DFT results

Q: What does optB86b-vdW give for HfTi3Si8 (space group Amm2)?
A: The electronic density of states near the Fermi level (within about 0.4 eV) is 0.289 states/eV per atom.